First-principles data

* orthorhombic Ta₂TiC₃(001) surface (Immm), 14.1 Å thick: PBEsol work function Φ 3.84 eV
* luzonite-type InGa3P4 (P-43m): PBE a 5.617 Å
* tetragonal Pb₄SnSe₅ (I4/mmm): HSEsol (remark: doubtful: the k-points may have missed a band edge, or a crossing of bands) calculated min. direct gap 0.264 eV
* monoclinic ZrTi₃O₈ (P2), N-for-O substitution (N_{O}) (site 3 of 4), 1 of 16 replaced: LDA+U total spin moment per cell 1 μB, maximum local spin moment 0.628 μB
* monoclinic In₄Ga₄As₇P (Pm): r²SCAN enthalpy of formation -0.40 eV atom⁻¹
* trigonal cesium hexafluorostannate (Cs₂SnF₆) (P3̄m1): HSE06@PBE calculated electronic band gap 8.02 eV
* tetragonal tin dioxide (SnO₂) (P4₂/nmc), (100) surface, 7.2 Å thick: PBE average nearest-neighbor distance ⟨d_NN⟩ 2.083 Å, geometric slab thickness excluding atomic radii 5.720 Å, minimum interatomic distance 2.051 Å
* rutile zinc fluoride(001) surface, 4.8 Å thick: HSE06@PBE conduction band minimum below the vacuum level 3.73 eV